Simulation summary

Rb2TiH5 [P4/mmm]
functional: SevenNet-l3i5 (machine-learned potential)
bulk modulus B_0: 14 GPa

La2OsRhSi4 [Amm2]
functional: PET-OMAD-S (machine-learned potential)
bulk modulus B_0: 119 GPa

KBaTa2O6 [Fm-3m]
functional: r²SCAN
bulk modulus B_0: 203 GPa

calcium pyrotantalate [Fd-3m]
functional: vdW-DF2
bulk modulus B_0: 144 GPa

Ti6MnSb2 [P-62m]
functional: PET-OMat-S (machine-learned potential)
bulk modulus B_0: 116 GPa

Os4Pd5 [I4/mmm]
functional: GGA-PBEsol
bulk modulus B_0: 278 GPa

Co3GaC [Pm-3m]
functional: MACE-MPA-0 (machine-learned potential)
bulk modulus B_0: 210 GPa

Ba6NiMn [P-31c]
functional: GGA-PBEsol
remark: not the ground state
bulk modulus B_0: 11 GPa